| Crystal | Space group | System | Method | Remark | Result |
|---|---|---|---|---|---|
| CF adsorbed on a bare NiAl(110) slab | - | coverage 1.08 per nm², reacted: split into C (on Al and Ni) and F (on Al), 1 C-F bond opened | vdW-DF2 | the same calculation in r2SCAN+rVV10 missed its lab check; other products may be lower | reactive adsorption energy from the gas (negative if exothermic) -5.20 eV |
| the aqueous reaction H2O + GeCl3(OGeH3) → GeH3(OH) + GeCl3(OH) | - | undissociated molecules at 1 mol/L in pure water, no explicit solvent | r2SCAN-D4/SMD//B3LYP-D4 | checked against only a few measurements | Gibbs energy of reaction at 25 °C 2.0 kJ/mol |
| tetragonal tungsten silicide (WSi2) | I4/mmm, tetragonal | self-supporting film (orientation (110), thickness 0.91 nm), 4 atomic layers thick, [1-1-1] transport direction, T = 300 K | PBEsol on rescaled r2SCAN geometries | not checked against measurements | ballistic conductance per width 6.92 G₀/nm; ballistic conductance per cross-sectional area 0.591 ×10¹⁵ S/m²; ratio to the bulk's ballistic conductance per area 3.52; ratio to the bulk's conductivity (at the same constant relaxation time) 1.93 |
| the gas-phase dissociation MoCp2(OMe) → MoCp(OMe) + Cp | - | - | r2SCAN-D4//ωB97X-D3(BJ) | not checked against measurements | bond dissociation energy at 0 K 3.10 eV |
| gaseous PH(iPr) | - | name: hydrido(isopropyl)phosphorus | binary-encounter-Bethe (BEB) theory on Hartree-Fock orbitals with an ωB97M-V threshold | not checked against measurements | peak total electron-impact ionization cross section 12.1 Å²; electron energy at the peak of the ionization cross section 69 eV |
| adsorbate-free Mo(110) | - | O atom (bonded to H and C, and to Mo of the surface; donating an H bond to O) of intact adsorbed acetylacetone (enol), at a coverage of 0.89/nm² | r2SCAN on r2SCAN+rVV10 geometries | - | Bader charge of O (ground state) -1.20 e; Bader charge of O (with the core hole, counting its charge) -0.79 e; adsorbate's gain of Bader electrons with the core hole (which overstates the charge transfer) 0.66 |
| alpha-phase Al2O3 with a clean exposed (0001) plane | - | ordered monolayer of the amine C18H39N (R-NH2 → RNH2*, R = octadecyl) | BEEF-vdW on rev-vdW-DF2 geometries | not checked against measurements; a small difference, which magnifies errors | reaction energy per added molecule (on going from 2.56 to 3.41 per nm², negative if favourable) -2.3 eV; reaction energy per added molecule (on going from 3.41 to 5.11 per nm², negative if favourable) -1.0 eV |
| wurtzite gallium mononitride | P6_3mc, hexagonal | Si(Ga)–V(Ga), charge -2, atom: N with 1 Si at 1.69 Å and 2 Ga at 1.89 to 1.90 Å, 1.7 Å from the defect | PBEsol ΔSCF on r2SCAN geometries | such values missed their lab check | core-level N 1s binding-energy shift (relative to the perfect crystal) -1.49 eV |
| OH-terminated α-cristobalite SiO2(101) with 4.9 single Si-OH groups per nm² | - | band of the rock of CH3 bonded to In (mixed with the motion of the slab's own bonds; 4 modes per cell) at the reacting site after the step O-H* + InMe3 → O-InMe2* + CH4, simulation cell of 1.6 nm² | DFT-PBEsol | not checked against measurements; the product may have lower forms; less sure, as it couples to atoms that were held; rough, from few k-points | infrared intensity (per cell, summed over both in-plane directions) 320 km/mol |
| amorphous gallium-zinc oxide (2:1 Ga:Zn) | - | Ga atom (neighbours O at 1.81, 1.84, 1.86 and 1.90 Å; nearest metal Zn at 2.83 Å), defect-free, melt-quenched sample 1 | LAK ΔSCF on r2SCAN geometries | not checked against measurements; a learned potential made the glass | core-level Ga 2p binding-energy shift (relative to its element's mean in the defect-free film) -0.22 eV |
| hydroxylated MgO(111), with 13.1 bridging OH per nm² | - | cell area 0.92 nm² | r2SCAN+rVV10 | - | highest occupied level of the slab's upper half (relative to vacuum) -3.83 eV; lowest unoccupied level of the slab's upper half (relative to vacuum) -0.58 eV |
| oxidation of the Si–C bond in low-k OSG (modeled as a SiF3-CH3 cluster) by H2O2 in water | - | 3 extra explicit H2O, [etchant] = 1 M, multistep oxidation pathway | DLPNO-CCSD(T)/CBS//B3LYP-D4 plus ωB97M-V/SMD solvation | this method missed its lab check | Gibbs energy barrier at 25 °C (largest rise from the reactants or any minimum reached first) 135.4 kJ/mol; log10 of the Eyring rate per bond in s⁻¹ (25 °C, 1 mol/L of etchant) -10.9 |
| monoclinic hafnium dioxide | - | Ru(Hf), charge -1, spin 1/2, about C1 symmetry, nucleus: Hf with 7 O at 2.04 to 2.24 Å, 3.15 Å from the atom with the most spin | DD-PBE0 on HSE06 geometries | hardly checked against measurements for such a metal; the isotropic part lacks core polarization | isotropic ¹⁷⁷Hf hyperfine coupling a 17.8 MHz; axial ¹⁷⁷Hf hyperfine coupling b (A∥ = a + 2b) 0.55 MHz |
| orthorhombic Zr3Cu4Si4 | Immm, orthorhombic | r2SCAN-relaxed structure, a < b < c | r2SCAN + SOC + Boltzmann transport with a constant mean free path | the same calculation in r2SCAN missed its lab check | apparent carrier density from the size of the mean Hall coefficient at 295 K 2.33 ×10²² cm⁻³; Hall mobility at 295 K per nm of mean free path 1.47 cm²/(V s) |
| H-transfer step from adsorbed SiH2(CH3)2 to the Ru(0001) surface, SiH2(CH3)2* → SiH(CH3)2* + H* | - | - | harmonic transition-state theory on rev-vdW-DF2 | this method missed its lab check on barriers; it probably has a faster way to split; no saddle was found on the path; a reactant or product has no intact minimum | log10 of the backward rate constant in s⁻¹ (300 °C, per site at unit coverages) 12.6 |
| Sn-doped monoclinic HfO2 (P21/c) with 18.8% of cation sites substituted | - | no applied stress, one SQS realization with cell contents Hf26Sn6O64 | r2SCAN+rVV10 | not checked against measurements | Hill bulk modulus 181 GPa; Hill shear modulus 82 GPa |
| cubic columbium (Nb) | Im-3m, cubic | unsupported Ø 1.09 nm nanowire with [110] axial orientation, made, 24 atoms in one repeat length | PBEsol on rescaled r2SCAN geometries | functionals differ widely on its moments | density of states at the Fermi level 0.904 states/(eV atom) |
| the gas-phase dissociation allyl → C2H3 + CH2 | - | parent molecule: allyl radical | PBE0-D3(BJ)//ωB97X-D3(BJ) | not checked against measurements | bond dissociation energy at 0 K 5.34 eV |
| amorphous In-Ga oxide (In:Ga = 3:1) | - | O atom (of a hydroxyl; neighbours In at 2.14 Å (which has 6 O), In at 2.31 Å (6 O); H at 0.968 Å; 0.97 Å from the defect) at interstitial H (charge -1; as a hydroxyl; nearest metals In at 2.6 Å, Ga at 2.8 Å, Ga at 2.8 Å, In at 2.9 Å and Ga at 3.0 Å) | HSE06 ΔSCF on r2SCAN geometries | a learned potential made the glass; it may ionize in a larger cell; metals trap two of the electrons, and in HSE06 such forms are almost never as stable as charge +1; without the cell's charged background, about 0.2 eV higher per unit of positive charge | core-level O 1s binding-energy shift (relative to its element's mean in the defect-free film) 1.05 eV |
| β-trisilicon tetranitride | - | Ge(Si)–H(i), charge +1, atom: N with 1 H at 1.08 Å, 2 Si at 1.81 to 1.82 Å and 1 Ge at 1.92 Å, 1.1 Å from the defect | DFT-r2SCAN | - | Bader charge of N (ground state) -1.95 e; change in the Bader charge of N (from the perfect crystal) 0.38 e |
| Sn in place of one Si atom 2.5 Å below the Si-terminated tetragonal MoSi2(112) surface | - | - | RPBE on rescaled rev-vdW-DF2 geometries | the same calculation in rev-vdW-DF2 missed its lab check on pure metals | substitution energy (Sn taken from solid α-Sn, Si returned to solid Si) 2.30 eV; segregation energy (from the like site 4.4 Å deep, negative if this site is favored) 0.33 eV |
| a-InGaZnO (In:Ga:Zn = 1:1:2) | - | Zn atom (bonded to 4 O; 2.87 Å from the defect) at an O vacancy holding one H (charge -1; as H on metal; the missing O was bonded to 1 In and 2 Zn; nearest metals Zn at 1.9 Å, Zn at 2.3 Å, Zn at 2.9 Å, In at 2.9 Å and Zn at 3.3 Å) | DFT-r2SCAN | such values missed their lab check; a learned potential made the glass; it may ionize in a larger cell; metals trap two of the electrons, and in HSE06 such forms are almost never as stable as charge +1; includes a lasting rearrangement of the glass | quadrupole coupling C_Q of ⁶⁷Zn -11.7 MHz; field-gradient asymmetry η 0.69 |
| In-Y co-doped wurtzite AlN with 8.33% In and 8.33% Y on the cation sites | - | no applied stress, one SQS realization with cell contents Al40In4Y4N48 | DFT (LDA) | the same calculation in r2SCAN+rVV10 missed its lab check | optical permittivity perpendicular to c 4.99; optical permittivity along c 5.17 |
| initially bare Si(100), with buckled dimers (p(2×2)), then modified (added H: 5.1 per nm²) | - | recoil ejection of SiH from the surface, kick along the outward normal to the group SiH as a whole, which has 3 Si-Si bonds to the surface and whose Si lies 1.39 Å below the highest atom, 1.18 nm² cell at 0 K, one trajectory after a recoil of 9.696 eV | r2SCAN molecular dynamics | - | gain in potential energy (at 75.12 fs) 7.30 eV; gain in potential energy (at 93.74 fs) 7.27 eV; gain in potential energy (at 115.68 fs) 7.44 eV |
| AlClF adsorbed on the Al-terminated (110) surface of γ-TiAl | - | - | rev-vdW-DF2 | - | net Bader charge on the adsorbate -0.75 e; work function change on adsorption (one adsorbate per 1.37 nm²) 0.43 eV; highest harmonic wavenumber of the adsorbate 502 cm-1 |
| polar orthorhombic (Pca21) ZrO2 with Ce on 6.25% of the cation sites | - | film orientation (111), -2% biaxial strain, single quasi-random Zr30Ce2O64 supercell, lowest unconstrained path located for switching 32 formula units | HSE06 on r2SCAN+rVV10 geometries | not checked against measurements | switching barrier 14.9 meV per formula unit |
| hydrogen-passivated Si0.5Ge0.5(100)-2×1 surface with a single H bonded to every dimer atom | - | etch step (*Si)2SiH2 + H(g) → (*Si)SiH3 + *Si• (H• breaking the Si-Si back bond; once the site has reacted with 1 H2), at a site with one Si that starts bonded to H at 1.49, H at 1.49, Si at 2.35 and Si at 2.35 Å, whose 2.35 Å bond breaks, 1.22 nm² cell | rev-vdW-DF2//r2SCAN+rVV10 | not checked against measurements; one random arrangement of the alloy | reaction energy (from the separated reactants to the product) -1.17 eV |
| H at an interstitial site in low-density amorphous InGaZnO4, ρ = 4.75 g cm⁻³ | - | independent structural model 5 with 168 atoms | HSE06 + transition-state theory with r2SCAN prefactors | a learned potential made the glass; the activation energy is too high, to judge by measurements | log10 of the defect's diffusivity in cm²/s (charge +1, at 100 °C) -21.6; log10 of the defect's diffusivity in cm²/s (charge +1, at 200 °C) -17.3; log10 of the defect's diffusivity in cm²/s (charge +1, at 300 °C) -14.5; log10 of the defect's diffusivity in cm²/s (charge +1, at 400 °C) -12.5 |
| single adatom of Mo on Co(0001) with one quarter of its top-layer sites taken by Cu | - | - | RPBE | the same calculation in r2SCAN+rVV10 missed its lab check on metal adatoms; functionals disagree on its spin; the added element's arrangement is assumed | adsorption energy from the free atom (negative if bound) -3.505 eV |
| zinc-blende gallium monoarsenide | F-43m, cubic | Co(i) | DFT-HSE06 | a lower state may be missing; a further charge may be stable; this method missed its lab check | highest stable charge 1 e; lowest stable charge 0.00 e |
| a-InGaZnO (In:Ga:Zn = 2:3:1) | - | O atom (bonded to 1 In and 2 Ga; 2.84 Å from the defect) at interstitial H (charge -1; as H on metal; nearest metals Ga at 1.8 Å, In at 2.0 Å, Ga at 2.8 Å, Ga at 3.0 Å and Ga at 3.2 Å) | DFT-r2SCAN | not checked against measurements; a learned potential made the glass; usually not the lowest form at this charge; without the cell's charged background, about 0.2 eV higher per unit of positive charge; with the core hole its sign may differ | initial-state O 1s binding-energy shift (relative to its element's mean in the defect-free film) 0.03 eV; initial-state O 1s binding-energy shift (relative to the same atom without the defect) -0.24 eV |
| the gas-phase ion-pair formation e⁻ + Ru(EtCp)(CO)2 → Ru(CO)2⁺ + EtCp⁻ + e⁻ | - | - | PBE0-D3(BJ)//ωB97X-D3(BJ) | not checked against measurements | thermochemical threshold energy at 0 K 9.90 eV |